SiC (space group P63mc), interstitial Cu at the stacking fault (4,1) on (0001), 4H polytype, Zhdanov numbers counted towards the Si face, charge +1, relative to its lowest site in the bulk on the polar fault's lower-energy side by PBEsol on rescaled r²SCAN geometries (VASP) (remark: not checked against measurements; uncertain by about 0.005 eV from the potential step across the fault) -> site energy (1.0 Å from the fault's middle towards the anion face, beside 4 C) 0.050 eV, site energy (3.5 Å from the fault's middle towards the anion face, beside 4 C) 0.005 eV